Simulation summary

Q: What does PBEsol on r²SCAN+rVV10 geometries give for a free-standing (110) slab of polar orthorhombic (Pca21) Hf₀.₅Zr₀.₅O₂ with 8 cation layers (polar c axis, layer-by-layer Hf/Zr ordering, 3 adsorbed H₂O per face per 37 Å² surface unit cell) (remark: not checked against measurements)?
A: The formation energy relative to monoclinic P21/c bulk and gas-phase H₂O at 0 K is -63.0 meV per cation and the parent bulk phase energy with the monoclinic (P21/c) bulk set to zero is 55.8 meV per cation.

Q: What does PBEsol on r²SCAN+rVV10 geometries give for a vacuum-separated ZrO₂ (011) slab containing 8 cation layers and constructed from the monoclinic structure (space group P21/c) (5 H₂O adsorbed on each surface per 38 Å² cell) (remark: not checked against measurements)?
A: The formation energy relative to monoclinic P21/c bulk and gas-phase H₂O at 0 K is -264.0 meV per cation.

Q: What does r²SCAN+rVV10 give for a vacuum-separated HfO₂ (1̄01) slab containing 8 cation layers and constructed from the monoclinic structure (space group P21/c) (3 H₂O adsorbed on each surface per 35 Å² cell) (remark: not checked against measurements)?
A: The formation energy relative to monoclinic P21/c bulk and gas-phase H₂O at 0 K is -69.8 meV per cation.